Computed values

Compound & Space group & Theory & Result \\
\hline
Al$_{2}$BiLaO$_{6}$ & R3, #146 & DFT-LDA & elastic stiffness coefficient c$_{33}$ 351.0 GPa; elastic stiffness coefficient c$_{44}$ 106.4 GPa; ν$_{H}$ 0.240; aggregate compressional wave velocity V$_{P}$ 6.515 km s⁻¹; polycrystalline transverse sound velocity 3.811 km s⁻¹; Debye temperature from elastic constants 572.3 K \\
SnRu$_{3}$Ti$_{2}$ & P-3m1, #164 & DFT (PBEsol) & elastic stiffness coefficient c$_{33}$ 375.5 GPa; elastic stiffness coefficient c$_{44}$ 128.6 GPa; ν$_{H}$ 0.277; aggregate compressional wave velocity V$_{P}$ 6.337 km s⁻¹; polycrystalline transverse sound velocity 3.518 km s⁻¹; Debye temperature from elastic constants 475.4 K \\
BiTiLaO$_{6}$ & P312, #149 & DFT (PBEsol) & elastic stiffness coefficient c$_{33}$ 144.7 GPa; elastic stiffness coefficient c$_{44}$ 52.54 GPa; ν$_{H}$ 0.340; aggregate compressional wave velocity V$_{P}$ 5.445 km s⁻¹; polycrystalline transverse sound velocity 2.680 km s⁻¹; Debye temperature from elastic constants 370.3 K \\
PtTe2 & P-3m1 & DFT (PBEsol) & elastic stiffness coefficient c$_{33}$ 64.66 GPa; elastic stiffness coefficient c$_{44}$ 39.43 GPa; ω$_{max}$(Γ) of the simulation cell 170.5 cm⁻¹; ν$_{H}$ 0.251; aggregate compressional wave velocity V$_{P}$ 3.373 km s⁻¹; polycrystalline transverse sound velocity 1.945 km s⁻¹ \\
GaMoHfC & P-3m1, #164 & DFT (PBEsol) & elastic stiffness coefficient c$_{33}$ 288.7 GPa; elastic stiffness coefficient c$_{44}$ 138.9 GPa; ν$_{H}$ 0.230; aggregate compressional wave velocity V$_{P}$ 5.690 km s⁻¹; polycrystalline transverse sound velocity 3.368 km s⁻¹; Debye temperature from elastic constants 456.9 K \\
V4InAlC2 & P-6m2 & DFT (PBEsol) & elastic stiffness coefficient c$_{33}$ 311.9 GPa; elastic stiffness coefficient c$_{44}$ 134.9 GPa; ν$_{H}$ 0.209; aggregate compressional wave velocity V$_{P}$ 7.462 km s⁻¹; polycrystalline transverse sound velocity 4.527 km s⁻¹; Debye temperature from elastic constants 644.5 K \\
ThAg$_{2}$Br$_{6}$ & P-31m, #162 & HSE06+D3(BJ) & elastic stiffness coefficient c$_{33}$ 29.85 GPa; elastic stiffness coefficient c$_{44}$ 6.63 GPa; ν$_{H}$ 0.323 \\
SrNa$_{2}$SbF & P4/mmm, #123 & DFT (PBEsol) & elastic stiffness coefficient c$_{33}$ 76.11 GPa; elastic stiffness coefficient c$_{44}$ 22.99 GPa; ν$_{H}$ 0.202; aggregate compressional wave velocity V$_{P}$ 4.301 km s⁻¹; polycrystalline transverse sound velocity 2.627 km s⁻¹; Debye temperature from elastic constants 303.6 K \\
ScY$_{2}$MgN & P4/mmm, #123 & HISS & elastic stiffness coefficient c$_{33}$ 162.8 GPa; elastic stiffness coefficient c$_{44}$ 82.75 GPa; ν$_{H}$ 0.203; aggregate compressional wave velocity V$_{P}$ 6.459 km s⁻¹; polycrystalline transverse sound velocity 3.942 km s⁻¹; Debye temperature from elastic constants 465.8 K \\
CsBaSbBr6 & P312 & DFT (PBEsol) & elastic stiffness coefficient c$_{33}$ 6.85 GPa; elastic stiffness coefficient c$_{44}$ 4.34 GPa; ν$_{H}$ 0.359; aggregate compressional wave velocity V$_{P}$ 1.864 km s⁻¹; polycrystalline transverse sound velocity 0.875 km s⁻¹; Debye temperature from elastic constants 82.51 K \\
Hf$_{2}$NS & P6$_{3}$/mmc, #194 & DFT (PBEsol) & elastic stiffness coefficient c$_{33}$ 321.5 GPa; elastic stiffness coefficient c$_{44}$ 147.1 GPa; ν$_{H}$ 0.275; aggregate compressional wave velocity V$_{P}$ 5.333 km s⁻¹; polycrystalline transverse sound velocity 2.971 km s⁻¹; Debye temperature from elastic constants 408.5 K \\
RuCoCaGe$_{2}$ & I-4m2, #119 & DFT (PBEsol) & elastic stiffness coefficient c$_{33}$ 164.3 GPa; elastic stiffness coefficient c$_{44}$ 56.57 GPa; Drude ħω_p (rms average over x, y and z) 3.679 eV; ω$_{p}$ (basal plane) 3.359 eV; Drude ħω_p (c-axis component) 4.248 eV; direction-averaged ρλ 14.59 10⁻¹⁶ Ω m² \\
TiNbSiC & P-6m2 & DFT (PBEsol) & elastic stiffness coefficient c$_{33}$ 315.2 GPa; elastic stiffness coefficient c$_{44}$ 163.3 GPa; ν$_{H}$ 0.310; aggregate compressional wave velocity V$_{P}$ 7.394 km s⁻¹; polycrystalline transverse sound velocity 3.876 km s⁻¹; Debye temperature from elastic constants 547.9 K \\
PdCu6Zn & P4/mmm & DFT (PBEsol) & elastic stiffness coefficient c$_{33}$ 204.1 GPa; elastic stiffness coefficient c$_{44}$ 89.88 GPa; ν$_{H}$ 0.342; aggregate compressional wave velocity V$_{P}$ 5.041 km s⁻¹; polycrystalline transverse sound velocity 2.470 km s⁻¹; Debye temperature from elastic constants 360.8 K \\
Ru$_{5}$NbSi$_{4}$ & P4/mmm, #123 & HSE06 hybrid DFT & elastic stiffness coefficient c$_{33}$ 472.4 GPa; elastic stiffness coefficient c$_{44}$ 53.29 GPa; ν$_{H}$ 0.358; aggregate compressional wave velocity V$_{P}$ 6.624 km s⁻¹; polycrystalline transverse sound velocity 3.112 km s⁻¹; Debye temperature from elastic constants 445.6 K \\
Lu$_{2}$BaAs$_{2}$ & I4/mmm, #139 & DFT (PBEsol) & elastic stiffness coefficient c$_{33}$ 61.75 GPa; elastic stiffness coefficient c$_{44}$ 17.07 GPa; Drude ħω_p (rms average over x, y and z) 3.140 eV; ω$_{p}$ (basal plane) 2.899 eV; Drude ħω_p (c-axis component) 3.575 eV; direction-averaged ρλ 18.43 10⁻¹⁶ Ω m² \\
RhReZr$_{2}$ & P4/mmm, #123 & HSE06 hybrid DFT & elastic stiffness coefficient c$_{33}$ 340.2 GPa; elastic stiffness coefficient c$_{44}$ 66.08 GPa; ν$_{H}$ 0.313; aggregate compressional wave velocity V$_{P}$ 5.212 km s⁻¹; polycrystalline transverse sound velocity 2.717 km s⁻¹; Debye temperature from elastic constants 348.1 K \\
Al3BN2P2 & P-4m2 & r2SCAN meta-GGA & elastic stiffness coefficient c$_{33}$ 228.6 GPa; elastic stiffness coefficient c$_{44}$ 136.9 GPa; ν$_{H}$ 0.228; empirical-model Hv 15.79 GPa; aggregate compressional wave velocity V$_{P}$ 10.05 km s⁻¹; polycrystalline transverse sound velocity 5.966 km s⁻¹ \\
GaRhBa & P4/nmm, #129 & r2SCAN meta-GGA & elastic stiffness coefficient c$_{33}$ 15.26 GPa; elastic stiffness coefficient c$_{44}$ 11.05 GPa; ν$_{H}$ 0.216; aggregate compressional wave velocity V$_{P}$ 2.798 km s⁻¹; polycrystalline transverse sound velocity 1.685 km s⁻¹; Debye temperature from elastic constants 184.1 K \\
CuTa$_{8}$ & I4/mmm, #139 & DFT (PBEsol) & elastic stiffness coefficient c$_{33}$ 277.1 GPa; elastic stiffness coefficient c$_{44}$ 81.01 GPa; ν$_{H}$ 0.351; aggregate compressional wave velocity V$_{P}$ 4.207 km s⁻¹; polycrystalline transverse sound velocity 2.016 km s⁻¹; Debye temperature from elastic constants 262.1 K \\
Co$_{2}$NbB$_{2}$ & I4/mmm, #139 & DFT (PBEsol) & elastic stiffness coefficient c$_{33}$ 519.5 GPa; elastic stiffness coefficient c$_{44}$ 206.5 GPa; Drude ħω_p (rms average over x, y and z) 5.462 eV; ω$_{p}$ (basal plane) 4.481 eV; Drude ħω_p (c-axis component) 7.026 eV; direction-averaged ρλ 7.203 10⁻¹⁶ Ω m² \\
Cr$_{8}$VTa$_{3}$ & P-4m2, #115 & DFT (PBEsol) & elastic stiffness coefficient c$_{33}$ 350.3 GPa; elastic stiffness coefficient c$_{44}$ 88.54 GPa; ν$_{H}$ 0.358; aggregate compressional wave velocity V$_{P}$ 5.849 km s⁻¹; polycrystalline transverse sound velocity 2.753 km s⁻¹; Debye temperature from elastic constants 391.1 K \\
NiLa$_{2}$C$_{2}$ & I4/mmm, #139 & DFT (PBEsol) & elastic stiffness coefficient c$_{33}$ 188.6 GPa; elastic stiffness coefficient c$_{44}$ 19.69 GPa; ν$_{H}$ 0.341; aggregate compressional wave velocity V$_{P}$ 4.704 km s⁻¹; polycrystalline transverse sound velocity 2.312 km s⁻¹; Debye temperature from elastic constants 294.5 K \\
ScK$_{2}$RbBr$_{6}$ & R3, #146 & DFT (PBEsol) & elastic stiffness coefficient c$_{33}$ 14.64 GPa; elastic stiffness coefficient c$_{44}$ 6.66 GPa; ν$_{H}$ 0.347; aggregate compressional wave velocity V$_{P}$ 2.564 km s⁻¹; polycrystalline transverse sound velocity 1.240 km s⁻¹; Debye temperature from elastic constants 124.7 K \\
TaTlF$_{6}$ & R-3, #148 & DFT (PBEsol) & elastic stiffness coefficient c$_{33}$ 14.79 GPa; elastic stiffness coefficient c$_{44}$ 9.76 GPa; ν$_{H}$ 0.362; aggregate compressional wave velocity V$_{P}$ 2.156 km s⁻¹; polycrystalline transverse sound velocity 1.003 km s⁻¹; Debye temperature from elastic constants 113.5 K \\
Al$_{2}$NbC$_{2}$ & R-3m, #166 & DFT (PBEsol) & elastic stiffness coefficient c$_{33}$ 308.0 GPa; elastic stiffness coefficient c$_{44}$ 57.21 GPa; ν$_{H}$ 0.251; aggregate compressional wave velocity V$_{P}$ 8.078 km s⁻¹; polycrystalline transverse sound velocity 4.657 km s⁻¹; Debye temperature from elastic constants 677.1 K \\
CuNiBa$_{2}$As$_{2}$ & P-6m2, #187 & DFT (PBEsol) & elastic stiffness coefficient c$_{33}$ 101.2 GPa; elastic stiffness coefficient c$_{44}$ 33.79 GPa; Drude ħω_p (rms average over x, y and z) 3.041 eV; ω$_{p}$ (basal plane) 3.715 eV; direction-averaged ρλ 27.14 10⁻¹⁶ Ω m²; ρλ figure of merit for basal-plane transport 18.48 10⁻¹⁶ Ω m² \\
AgRuTi$_{4}$ & P4/mmm, #123 & DFT (PBEsol) & elastic stiffness coefficient c$_{33}$ 186.4 GPa; elastic stiffness coefficient c$_{44}$ 87.25 GPa; Drude ħω_p (rms average over x, y and z) 3.453 eV; ω$_{p}$ (basal plane) 3.831 eV; Drude ħω_p (c-axis component) 2.531 eV; direction-averaged ρλ 17.07 10⁻¹⁶ Ω m² \\
V$_{2}$CSn MAX phase & - & HISS & elastic stiffness coefficient c$_{33}$ 281.8 GPa; elastic stiffness coefficient c$_{44}$ 95.53 GPa; ν$_{H}$ 0.237; aggregate compressional wave velocity V$_{P}$ 5.551 km s⁻¹; polycrystalline transverse sound velocity 3.259 km s⁻¹; Debye temperature from elastic constants 456.2 K \\
LuNa$_{3}$F$_{6}$ & R3, #146 & DFT (PBEsol) & elastic stiffness coefficient c$_{33}$ 55.25 GPa; elastic stiffness coefficient c$_{44}$ 20.25 GPa; ν$_{H}$ 0.298; aggregate compressional wave velocity V$_{P}$ 4.014 km s⁻¹; polycrystalline transverse sound velocity 2.151 km s⁻¹; Debye temperature from elastic constants 294.1 K \\
YSc$_{2}$N$_{3}$ & P-3m1, #164 & r2SCAN meta-GGA & elastic stiffness coefficient c$_{33}$ 408.5 GPa; elastic stiffness coefficient c$_{44}$ 145.4 GPa; ν$_{H}$ 0.198; aggregate compressional wave velocity V$_{P}$ 8.946 km s⁻¹; polycrystalline transverse sound velocity 5.492 km s⁻¹; Debye temperature from elastic constants 777.2 K \\
WTiGe & P-62m, #189 & DFT (PBEsol) & elastic stiffness coefficient c$_{33}$ 263.6 GPa; elastic stiffness coefficient c$_{44}$ 84.67 GPa; ν$_{H}$ 0.337; aggregate compressional wave velocity V$_{P}$ 5.202 km s⁻¹; polycrystalline transverse sound velocity 2.582 km s⁻¹; Debye temperature from elastic constants 346.6 K \\